Computed values

2H-aluminum nitride, Os dopant on an Al site, defect charge +3, total spin 1, approximate point group C3v; r²SCAN on HSE06 geometries; N↑ − N↓ summed over all Al atoms: 0.15 electrons; N↑ − N↓ summed over all N atoms: 0.75 electrons; N↑ − N↓ summed over all Os atoms: 1.09 electrons